Computed values

Co1 Mn2 Mo1 O6 (R3, no. 146) was studied in PBEsol, where its density equals 6.477 g/cm3, its average nearest-neighbor distance equals 1.913 Å, its unit-cell parameter a equals 4.696 Å, its lattice parameter c equals 14.53 Å and its average distance from the Co site to its 6 nearest neighbors equals 1.999 Å.

ordered Hf1.5Zr0.5MoN3 (P-6m2, no. 187) was studied in r2SCAN, where its density equals 11.24 g/cm3, its average nearest-neighbor distance equals 2.210 Å, its unit-cell parameter a equals 3.048 Å, its lattice parameter c equals 16.58 Å and its average distance from the Mo site to its 6 nearest neighbors equals 2.183 Å.

Cu1 La1 O2 (R-3m, no. 166) was studied in PBEsol, where its density equals 7.397 g/cm3, its average nearest-neighbor distance equals 2.387 Å, its unit-cell parameter a equals 3.670 Å, its lattice parameter c equals 13.54 Å and its average distance from the Cu site to its 6 nearest neighbors equals 2.374 Å.

Experimentally, CuGaO2 (R-3m) has a density of 6.034 g/cm³ (X-ray). Within r2SCAN, copper gallium oxide (CuGaO2) (I-42d, no. 122) is found to have a density of 5.850 g/cm3, an average nearest-neighbor distance of 1.916 Å, a unit-cell parameter a of 4.644 Å, a lattice parameter c of 8.699 Å and a minimum Cu–neighbor distance d_min of 2.098 Å.

Experimentally, unstrained ZnSe (F-43m) has a density of 5.27 g/cm³ (300 K). Within r2SCAN, zinc-blende ZnSe (F-43m) (+1% uniaxial strain along [110]) is found to have a density of 5.253 g/cm3, an average nearest-neighbor distance of 2.454 Å, a distance from selenium to the closest atom in its first coordination shell of 2.454 Å, a longest Se–neighbour distance in the first coordination sphere of 2.459 Å and an average lateral strain of -0.297 %.

Ge2PtSe2S4 (Cm) was studied in r2SCAN+rVV10, where its density equals 5.565 g/cm3, its average nearest-neighbor distance equals 2.409 Å, its unit-cell parameter a equals 13.16 Å, its unit cell dimension b equals 3.522 Å, its lattice parameter c equals 8.439 Å and its conventional unit-cell parameter β equals 107.1 °.

Within r2SCAN, Bi1 Cd1 P1 Si1 (I212121, no. 24) is found to have a density of 5.918 g/cm3, an average nearest-neighbor distance of 2.474 Å, a unit-cell parameter a of 5.876 Å, a unit cell dimension b of 6.254 Å, a lattice parameter c of 11.62 Å and an average distance from the Bi site to its 4 nearest neighbors of 2.752 Å.

Within r2SCAN, BaSr3Te4 (P4/mmm) is found to have a density of 4.797 g/cm3, an average nearest-neighbor distance of 3.354 Å, a unit-cell parameter a of 4.816 Å, a lattice parameter c of 13.59 Å and an average distance from the Sr site to its 6 nearest neighbors of 3.394 Å.

In1 K1 O2 (R3m, no. 160) was studied in r2SCAN, where its density equals 5.271 g/cm3, its average nearest-neighbor distance equals 2.341 Å, its unit-cell parameter a equals 3.296 Å, its lattice parameter c equals 18.68 Å and its average distance from the In site to its 6 nearest neighbors equals 2.226 Å.

ordered SrSe0.5Te0.5 (P4/mmm, no. 123) was studied in r2SCAN, where its density equals 4.591 g/cm3, its average nearest-neighbor distance equals 3.256 Å, its unit-cell parameter a equals 4.605 Å, its lattice parameter c equals 6.513 Å and its average distance from the Sr site to its 6 nearest neighbors equals 3.256 Å.

Within r2SCAN, Ni1 Ru5 Ti1 (P4/mmm, no. 123) is found to have a density of 10.22 g/cm3, an average nearest-neighbor distance of 2.505 Å, a unit-cell parameter a of 3.739 Å, a lattice parameter c of 7.112 Å and a d_avg (Ru site to first-shell neighbours) of 2.648 Å.

Sr2Zn3NiSi4N2 (C222) was studied in r2SCAN, where its density equals 4.867 g/cm3, its average nearest-neighbor distance equals 2.127 Å, its unit-cell parameter a equals 5.652 Å, its unit cell dimension b equals 12.26 Å, its lattice parameter c equals 5.617 Å and its average distance between Ni and its 4 nearest neighbours equals 2.293 Å.

Within HSE06, calcium disulfide (CaS2) (Immm, no. 71) is found to have a density of 2.452 g/cm3, an average nearest-neighbor distance of 2.369 Å, a unit-cell parameter a of 5.071 Å, a unit cell dimension b of 5.093 Å, a lattice parameter c of 5.465 Å and an average distance from the Ca site to its 8 nearest neighbors of 2.936 Å.

Ac1 Na1 Pb2 S1 Se3 (Immm, no. 71) was studied in r2SCAN, where its density equals 6.679 g/cm3, its average nearest-neighbor distance equals 3.036 Å, its unit-cell parameter a equals 6.101 Å, its unit cell dimension b equals 6.183 Å, its lattice parameter c equals 12.30 Å and its average distance between S and its 6 nearest neighbours equals 3.051 Å.

Within r2SCAN+D3(BJ), ordered Al0.5Ga0.5Te0.25Se0.5S0.25 (Pm, no. 6) is found to have a density of 4.129 g/cm3, an average nearest-neighbor distance of 2.424 Å, a unit-cell parameter a of 6.542 Å, a unit cell dimension b of 3.789 Å, a lattice parameter c of 8.596 Å and a conventional unit-cell parameter β of 105.3 °.

Within r2SCAN+D3(BJ), HfSnTe3S (P-1) is found to have a density of 6.399 g/cm3, an average nearest-neighbor distance of 2.767 Å, a unit-cell parameter a of 7.076 Å, a unit cell dimension b of 7.702 Å, a lattice parameter c of 8.041 Å and an average distance between S and its 3 nearest neighbours of 2.618 Å.

In the lab, Ag2SiO3 (orthorhombic, P212121) shows a density of 6070 kg/m³. Within PBEsol, silver metasilicate (Ag2SiO3) (P21/c, no. 14) is found to have a density of 5.959 g/cm3, an average nearest-neighbor distance of 1.837 Å, a unit-cell parameter a of 6.533 Å, a unit cell dimension b of 5.436 Å, a lattice parameter c of 11.17 Å and a conventional unit-cell parameter β of 125.0 °.

Co2 Si2 Zr1 (I4/mmm, no. 139) was studied in r2SCAN, where its density equals 6.634 g/cm3, its average nearest-neighbor distance equals 2.356 Å, its unit-cell parameter a equals 3.719 Å, its lattice parameter c equals 9.600 Å and its average distance from the Co site to its 4 nearest neighbors equals 2.225 Å.

Within PBEsol, CsCdAs (P4/nmm) is found to have a density of 5.794 g/cm3, an average nearest-neighbor distance of 3.051 Å, a unit-cell parameter a of 4.608 Å, a lattice parameter c of 8.646 Å and an average distance from the Cs site to its 9 nearest neighbors of 3.714 Å.

Within HSE06, Au1 I2 Li4 N1 (Immm, no. 71) is found to have a density of 4.817 g/cm3, an average nearest-neighbor distance of 2.221 Å, a unit-cell parameter a of 4.084 Å, a unit cell dimension b of 6.695 Å, a lattice parameter c of 12.42 Å and an average distance from the Au site to its 2 nearest neighbors of 2.042 Å.

Hg2Zn3Se2Te3 (R3m) was studied in r2SCAN, where its density equals 6.553 g/cm3, its average nearest-neighbor distance equals 2.592 Å, its unit-cell parameter a equals 4.330 Å, its lattice parameter c equals 53.27 Å and its average distance from the Hg site to its 4 nearest neighbors equals 2.749 Å.

C5 Nb2 Si2 Zr1 (R3m, no. 160) was studied in r2SCAN, where its density equals 4.976 g/cm3, its average nearest-neighbor distance equals 1.979 Å, its unit-cell parameter a equals 3.296 Å, its lattice parameter c equals 41.85 Å and its average distance from the Zr site to its 4 nearest neighbors equals 2.150 Å.

In the lab, CuAg (amorphous) shows a density of 9.75 g/cm³ (metallic glass). Within PBEsol, CuAg (Pmmn) is found to have a density of 10.03 g/cm3, an average nearest-neighbor distance of 2.638 Å, a unit-cell parameter a of 2.721 Å, a unit cell dimension b of 4.456 Å, a lattice parameter c of 4.681 Å and an average distance from the Cu site to its 12 nearest neighbors of 2.710 Å.

In the lab, BeO (P63mc) shows a density of 3.01 g/cm³ (theoretical density). BeO (P63/m) was studied in r2SCAN, where its density equals 2.558 g/cm3, its average nearest-neighbor distance equals 1.577 Å, its unit-cell parameter a equals 6.398 Å, its lattice parameter c equals 2.748 Å and its minimum Be–neighbor distance d_min equals 1.577 Å.